Computed values

| Compound | Space group | Functional | Result |
|---|---|---|---|
| Tl₃AlCr₂Se₆ | C2/m | DFT (r2SCAN) | ω_p 0.59 eV; v_F,rms 2.67 ×10⁵ m/s; product of electrical resistivity ρ and carrier mean free path λ 419 ×10⁻¹⁶ Ω m²; min. plasma freq. 0.37 eV; maximum plasma energy ħω_p 0.79 eV; ρ × λ (best axis) 258 ×10⁻¹⁶ Ω m² |
| Sc₂ZnGa₃ | P3m1 | DFT (r2SCAN) | ω_p 3.25 eV; v_F,rms 4.04 ×10⁵ m/s; product of electrical resistivity ρ and carrier mean free path λ 20.2 ×10⁻¹⁶ Ω m²; min. plasma freq. 1.72 eV; maximum plasma energy ħω_p 3.79 eV; ρ × λ (best axis) 15.5 ×10⁻¹⁶ Ω m² |
| Sr₂PdCu | P2₁/m | DFT (r2SCAN) | ω_p 3.77 eV; v_F,rms 5.78 ×10⁵ m/s; product of electrical resistivity ρ and carrier mean free path λ 22.0 ×10⁻¹⁶ Ω m²; min. plasma freq. 2.90 eV; maximum plasma energy ħω_p 4.65 eV; ρ × λ (best axis) 15.2 ×10⁻¹⁶ Ω m² |
| PdSn2 | I41/acd | DFT (r2SCAN) | ω_p 4.92 eV; v_F,rms 7.87 ×10⁵ m/s; product of electrical resistivity ρ and carrier mean free path λ 16.9 ×10⁻¹⁶ Ω m²; min. plasma freq. 3.69 eV; maximum plasma energy ħω_p 5.44 eV; ρ × λ (best axis) 14.3 ×10⁻¹⁶ Ω m² |
| Nb₂VPt | P4₂/mmc | DFT (r2SCAN) | ω_p 2.68 eV; v_F,rms 2.09 ×10⁵ m/s; product of electrical resistivity ρ and carrier mean free path λ 16.1 ×10⁻¹⁶ Ω m²; min. plasma freq. 2.43 eV; maximum plasma energy ħω_p 2.80 eV; ρ × λ (best axis) 15.0 ×10⁻¹⁶ Ω m² |
| TiVFe₄ | F4̄3m | DFT (r2SCAN) | ω_p 3.45 eV; v_F,rms 2.16 ×10⁵ m/s; product of electrical resistivity ρ and carrier mean free path λ 11.6 ×10⁻¹⁶ Ω m²; transport spin polarisation 54 % |
| BaPd₆In₄ | P6̄m2 | DFT (r2SCAN) | ω_p 3.73 eV; v_F,rms 5.14 ×10⁵ m/s; product of electrical resistivity ρ and carrier mean free path λ 19.8 ×10⁻¹⁶ Ω m²; min. plasma freq. 3.70 eV; maximum plasma energy ħω_p 3.75 eV; ρ × λ (best axis) 17.9 ×10⁻¹⁶ Ω m² |
| CrSnSe₃ | R3̄ | DFT (r2SCAN) | ω_p 1.81 eV; v_F,rms 2.74 ×10⁵ m/s; product of electrical resistivity ρ and carrier mean free path λ 45.8 ×10⁻¹⁶ Ω m²; min. plasma freq. 1.67 eV; maximum plasma energy ħω_p 1.87 eV; ρ × λ (best axis) 43.3 ×10⁻¹⁶ Ω m² |
| Cu₂MnGaTe₄ | I4̄2m | r²SCAN+rVV10 | ω_p 2.67 eV; v_F,rms 4.63 ×10⁵ m/s; product of electrical resistivity ρ and carrier mean free path λ 35.8 ×10⁻¹⁶ Ω m²; min. plasma freq. 2.66 eV; maximum plasma energy ħω_p 2.67 eV; ρ × λ (best axis) 35.7 ×10⁻¹⁶ Ω m² |
| Y₃Cu₄Au₂ | C2/m | DFT (r2SCAN) | ω_p 4.97 eV; v_F,rms 5.95 ×10⁵ m/s; product of electrical resistivity ρ and carrier mean free path λ 12.7 ×10⁻¹⁶ Ω m²; min. plasma freq. 3.87 eV; maximum plasma energy ħω_p 5.52 eV; ρ × λ (best axis) 10.6 ×10⁻¹⁶ Ω m² |
| Y₃Co₂Al₅ | P4/mbm | DFT (r2SCAN) | ω_p 1.77 eV; v_F,rms 1.86 ×10⁵ m/s; product of electrical resistivity ρ and carrier mean free path λ 33.6 ×10⁻¹⁶ Ω m²; min. plasma freq. 1.39 eV; maximum plasma energy ħω_p 2.35 eV; ρ × λ (best axis) 22.0 ×10⁻¹⁶ Ω m² |
| Sc5Pd6Cu | Immm | DFT (r2SCAN) | ω_p 4.90 eV; v_F,rms 5.14 ×10⁵ m/s; product of electrical resistivity ρ and carrier mean free path λ 11.2 ×10⁻¹⁶ Ω m²; min. plasma freq. 4.83 eV; maximum plasma energy ħω_p 5.05 eV; ρ × λ (best axis) 10.6 ×10⁻¹⁶ Ω m² |
| DyCuSi | P6₃/mmc | DFT (r2SCAN) | ω_p 2.93 eV; v_F,rms 3.87 ×10⁵ m/s; product of electrical resistivity ρ and carrier mean free path λ 27.8 ×10⁻¹⁶ Ω m²; min. plasma freq. 2.03 eV; maximum plasma energy ħω_p 3.29 eV; ρ × λ (best axis) 23.1 ×10⁻¹⁶ Ω m² |
| La₂Ni₄ZnP₃ | P4̄m2 | DFT (r2SCAN) | ω_p 3.49 eV; v_F,rms 3.53 ×10⁵ m/s; product of electrical resistivity ρ and carrier mean free path λ 15.8 ×10⁻¹⁶ Ω m²; min. plasma freq. 2.71 eV; maximum plasma energy ħω_p 3.82 eV; ρ × λ (best axis) 13.1 ×10⁻¹⁶ Ω m² |
| Sr₂NiZn₄Ga₃ | P4̄m2 | DFT (r2SCAN) | ω_p 4.74 eV; v_F,rms 6.55 ×10⁵ m/s; product of electrical resistivity ρ and carrier mean free path λ 14.8 ×10⁻¹⁶ Ω m²; min. plasma freq. 3.39 eV; maximum plasma energy ħω_p 5.28 eV; ρ × λ (best axis) 11.8 ×10⁻¹⁶ Ω m² |
| Zr₃Ag₂Zn | P4/mmm | DFT (r2SCAN) | ω_p 3.21 eV; v_F,rms 3.40 ×10⁵ m/s; product of electrical resistivity ρ and carrier mean free path λ 17.4 ×10⁻¹⁶ Ω m²; min. plasma freq. 2.39 eV; maximum plasma energy ħω_p 3.56 eV; ρ × λ (best axis) 14.3 ×10⁻¹⁶ Ω m² |
| Y₂ZrCo₂ | P4/mbm | DFT (r2SCAN) | ω_p 2.20 eV; v_F,rms 1.97 ×10⁵ m/s; product of electrical resistivity ρ and carrier mean free path λ 22.1 ×10⁻¹⁶ Ω m²; min. plasma freq. 2.03 eV; maximum plasma energy ħω_p 2.51 eV; ρ × λ (best axis) 17.7 ×10⁻¹⁶ Ω m² |
| YMgGe | Pnma | DFT (r2SCAN) | ω_p 2.72 eV; v_F,rms 3.71 ×10⁵ m/s; product of electrical resistivity ρ and carrier mean free path λ 26.6 ×10⁻¹⁶ Ω m²; min. plasma freq. 2.29 eV; maximum plasma energy ħω_p 3.05 eV; ρ × λ (best axis) 23.5 ×10⁻¹⁶ Ω m² |
| CrRhTaO₆ | P4₂nm | r²SCAN+U | ω_p 0.34 eV; v_F,rms 0.97 ×10⁵ m/s; product of electrical resistivity ρ and carrier mean free path λ 472 ×10⁻¹⁶ Ω m²; min. plasma freq. 0.29 eV; maximum plasma energy ħω_p 0.36 eV; ρ × λ (best axis) 427 ×10⁻¹⁶ Ω m² |
| BaNi₂AsP | I4mm | DFT (r2SCAN) | ω_p 4.74 eV; v_F,rms 4.92 ×10⁵ m/s; product of electrical resistivity ρ and carrier mean free path λ 11.1 ×10⁻¹⁶ Ω m²; min. plasma freq. 2.92 eV; maximum plasma energy ħω_p 5.42 eV; ρ × λ (best axis) 8.53 ×10⁻¹⁶ Ω m² |
| Sr₂NiAuAs₂ | P6̄m2 | DFT (r2SCAN) | ω_p 3.32 eV; v_F,rms 5.10 ×10⁵ m/s; product of electrical resistivity ρ and carrier mean free path λ 27.2 ×10⁻¹⁶ Ω m²; min. plasma freq. 0.44 eV; maximum plasma energy ħω_p 4.06 eV; ρ × λ (best axis) 18.8 ×10⁻¹⁶ Ω m² |
| Ca₂CuGa₇ | P4mm | DFT (r2SCAN) | ω_p 5.06 eV; v_F,rms 9.63 ×10⁵ m/s; product of electrical resistivity ρ and carrier mean free path λ 19.6 ×10⁻¹⁶ Ω m²; min. plasma freq. 2.07 eV; maximum plasma energy ħω_p 6.02 eV; ρ × λ (best axis) 14.1 ×10⁻¹⁶ Ω m² |
| Hf2PdH2 | I4/mmm | DFT (r2SCAN) | ω_p 5.02 eV; v_F,rms 4.10 ×10⁵ m/s; product of electrical resistivity ρ and carrier mean free path λ 8.79 ×10⁻¹⁶ Ω m²; min. plasma freq. 4.98 eV; maximum plasma energy ħω_p 5.03 eV; ρ × λ (best axis) 8.69 ×10⁻¹⁶ Ω m² |
| Ba₃SrZn₂ | P4mm | r²SCAN+rVV10 | ω_p 3.04 eV; v_F,rms 4.09 ×10⁵ m/s; product of electrical resistivity ρ and carrier mean free path λ 23.1 ×10⁻¹⁶ Ω m²; min. plasma freq. 2.09 eV; maximum plasma energy ħω_p 3.41 eV; ρ × λ (best axis) 18.5 ×10⁻¹⁶ Ω m² |
| Ti8InSb2 | C2/m | DFT (r2SCAN) | ω_p 1.25 eV; v_F,rms 1.45 ×10⁵ m/s; product of electrical resistivity ρ and carrier mean free path λ 49.8 ×10⁻¹⁶ Ω m²; min. plasma freq. 1.05 eV; maximum plasma energy ħω_p 1.46 eV; ρ × λ (best axis) 38.8 ×10⁻¹⁶ Ω m² |
| Hf3Ga2Al2 | Immm | DFT (r2SCAN) | ω_p 4.32 eV; v_F,rms 6.71 ×10⁵ m/s; product of electrical resistivity ρ and carrier mean free path λ 18.0 ×10⁻¹⁶ Ω m²; min. plasma freq. 2.40 eV; maximum plasma energy ħω_p 6.53 eV; ρ × λ (best axis) 8.12 ×10⁻¹⁶ Ω m² |
| Ba7Al4Sn9 | Fmm2 | DFT (r2SCAN) | ω_p 1.48 eV; v_F,rms 2.68 ×10⁵ m/s; product of electrical resistivity ρ and carrier mean free path λ 67.8 ×10⁻¹⁶ Ω m²; min. plasma freq. 0.98 eV; maximum plasma energy ħω_p 2.02 eV; ρ × λ (best axis) 42.5 ×10⁻¹⁶ Ω m² |
| Ag₂Au₄Zn₅ | C2/m | DFT (r2SCAN) | ω_p 6.59 eV; v_F,rms 10.3 ×10⁵ m/s; product of electrical resistivity ρ and carrier mean free path λ 12.9 ×10⁻¹⁶ Ω m²; min. plasma freq. 6.34 eV; maximum plasma energy ħω_p 6.92 eV; ρ × λ (best axis) 12.0 ×10⁻¹⁶ Ω m² |
| Ti₅Mo₄In | P4/mmm | DFT (r2SCAN) | ω_p 5.08 eV; v_F,rms 3.69 ×10⁵ m/s; product of electrical resistivity ρ and carrier mean free path λ 7.65 ×10⁻¹⁶ Ω m²; min. plasma freq. 2.67 eV; maximum plasma energy ħω_p 5.92 eV; ρ × λ (best axis) 5.64 ×10⁻¹⁶ Ω m² |
| YAg4Au | F-43m | DFT (r2SCAN) | ω_p 3.86 eV; v_F,rms 4.43 ×10⁵ m/s; product of electrical resistivity ρ and carrier mean free path λ 17.1 ×10⁻¹⁶ Ω m² |
| CaIrGa₆ | P4/mmm | DFT (r2SCAN) | ω_p 5.48 eV; v_F,rms 8.53 ×10⁵ m/s; product of electrical resistivity ρ and carrier mean free path λ 14.6 ×10⁻¹⁶ Ω m²; min. plasma freq. 4.84 eV; maximum plasma energy ħω_p 5.78 eV; ρ × λ (best axis) 13.0 ×10⁻¹⁶ Ω m² |
| CuTa₂Se₆ | C2/m | r²SCAN+rVV10 | ω_p 2.16 eV; v_F,rms 2.98 ×10⁵ m/s; product of electrical resistivity ρ and carrier mean free path λ 35.6 ×10⁻¹⁶ Ω m²; min. plasma freq. 1.06 eV; maximum plasma energy ħω_p 3.23 eV; ρ × λ (best axis) 18.8 ×10⁻¹⁶ Ω m² |